Simulation summary

Compound	Space group	System	Method	Theoretical energy gap [eV]
ZrTi4N5	C2/m	-2% uniaxial strain along [010]	PBEsol	0.00